First-principles data

r2SCAN gives Au<sub>3</sub>AgIn<sub>3</sub>Bi<sub>2</sub> (space group C222<sub>1</sub>) (same cell size and shape as Au<sub>3</sub>AgIn<sub>3</sub>Sb<sub>2</sub>) a mean distance to the nearest neighbour of 2.801 Å.

r2SCAN gives InGa3SbAs3 (space group P3m1) a theoretical band gap of 0.00 eV.